Calculated properties

At the PBEsol ΔSCF on r2SCAN+rVV10 geometries level, a Hf atom (in C2H6HfN; bonded to N, and to 4 O of the surface) of the adsorbed product of the step O-H* + (O)2Hf(NMe2)2* → (O)3Hf(NMe2)* + HNMe2 (earlier: Hf(NMe2)4 binds at O-H and loses NMe2 as HNMe2, then the grafted group loses NMe2 as HNMe2 to another O-H) on hydroxylated monoclinic HfO2(001), with 7.6 bridging OH per nm² (coverage 0.95 per nm²) (remark: its lab check passed, but had no case like this; the product may have lower forms; less sure for a transition metal in a compound) shows a Hf 4f7/2 BE shift from the substrate signal of -0.87 eV.